Computed values

* methylated a-SiO2 slab modeling SiOCH, bearing 2.8 Si-CH3 groups and 1.4 OH groups per nm², reaction O-H* + Zr(NMe2)4 → O-Zr(NMe2)3* + HNMe2 (Zr(NMe2)4 = tetrakis(dimethylamido)zirconium), A = 1.45 nm², P = 10 Pa: transition-state theory on optB88-vdW//r2SCAN+rVV10 (remark: not checked against measurements; an upper limit; one patch of a glass that a learned potential made; the slab may have a lower form) Arrhenius activation energy of desorption of the gaseous product (250 °C) 0.66 eV, log10 of the rate constant of desorption of the gaseous product in s⁻¹ (250 °C) 11.2